DFT results

compound; space group; case; method; remark; result; measured
zinc indium selenide (ZnIn2Se4); P-42m, no. 111; -; PET-OMAD-S (machine-learned potential); -; "shear modulus (Hill average) 19.14 GPa; Young's modulus (Hill average) 49.11 GPa; elastic constant C11 52.99 GPa; elastic constant C12 29.32 GPa; elastic constant C13 30.73 GPa; elastic constant C33 51.65 GPa"; -
Zn2ZrO4; C2/m; -; PBEsol; -; "lowest optical phonon at the zone centre (negative if imaginary) 75.28 cm⁻¹; mean electronic relative permittivity 4.354; long-wavelength refractive index (mean over directions) 2.087"; -
ZrVI6; P-31m; -; r²SCAN+D3(BJ); not the ground state; "lattice constant a 7.213 Å; lattice constant c 6.745 Å; density 4.937 g/cm³; mean distance to the nearest neighbour 2.835 Å"; -
Sr2Mg2PdPtSi4; C222, no. 21; (100) in-plane biaxial strain of +2.25%; HSE06; -; calculated band gap 0.00 eV; -
GaAlP2; R-3m, no. 166; -; PET-OMAD-S (machine-learned potential); -; lowest optical phonon at the zone centre (negative if imaginary) 54.79 cm⁻¹; -
PtPdSe4; C2/m, no. 12; -; rVV10; without LO-TO splitting; top optical phonon 211 cm⁻¹; -
Zn5SeTe4; I-4; -; r²SCAN; -; "lowest optical phonon at the zone centre (negative if imaginary) 66.39 cm⁻¹; mean lattice thermal conductivity at 300 K 11.71 W/(m K); lattice thermal conductivity across the c axis at 300 K 11.60 W/(m K); lattice thermal conductivity along the c axis at 300 K 11.95 W/(m K); mean lattice thermal conductivity at 300 K with a single isotope of each element 12.09 W/(m K)"; -
LaYV2O8; I-4m2; -; TM; doubtful; hole mass (harmonic mean over directions) 4.088 m_e; -
tin dioxide (SnO2); Pbca, no. 61; (001) in-plane biaxial strain of +1.5%; HSE06; -; "lattice constant a 5.147 Å; lattice constant b 10.13 Å; lattice constant c 5.070 Å; density 7.570 g/cm³; mean distance to the nearest neighbour 2.060 Å; shortest distance from O to its first shell of neighbours 2.056 Å"; unstrained SnO2 (cassiterite, P42/mnm): density 6.99 g/cm³ (gem-quality mineral)
boron nitride (BN); Fmm2, no. 42; shear strain of +6.75% between the [001] and [100] directions; HSE06; -; calculated band gap 4.65 eV; unstrained BN (phase not stated): band gap 5.8 eV (298 K)
SrRuP; P4/nmm, no. 129; -; r²SCAN; -; volume 24.5 Å³ per atom; -
Gd3YO4F4; Cm; -; PBEsol; -; energy of formation -3.88 eV per atom; -